Simulation summary

formula	case	functional	E$_{vac}$ − E$_{CBM}$ [eV]
gallium(II) selenide (GaSe)	free-standing 2D crystal, bilayer, 180° twist, Se above a hollow site	LDA	4.10